compound  space group  theory  volume [Å³/atom]
TiHfC2  R-3m, no. 166  r2SCAN  11.3
Sc4As3S  Cmmm, no. 65  r2SCAN  19.8
BiIn2Te3  P-3m1  r2SCAN+rVV10  31.4
Be2MgTe3  Cmc2_1, no. 36  r2SCAN+rVV10  25.8
AuPdCa4  C2/c, no. 15  r2SCAN  29.3
NiSb2O6  P4_2/mnm, no. 136  r2SCAN  11.1
Mg2Ge2AsP3  C2  HSE06  22.7
TiSc2N3  I4/mmm, no. 139  r2SCAN+rVV10  10.6
Zr2BS  P6_3/mmc, no. 194  r2SCAN  16.5
RuNi2  Immm, no. 71  r2SCAN  11.7
Hg6La  P4/mmm, no. 123  r2SCAN  26.8
AlInZnTe4  I-4, no. 82  r2SCAN  32.9
Sn2P2O12S  Cc, no. 9  r2SCANh  13.9
TlUO2(HSeO3)(SeO3)  P21/c  r2SCAN  16.6
SnPd3Sc  Pnma, no. 62  r2SCAN  16.9
PdSc2O4  I4/mmm  r2SCAN  11.3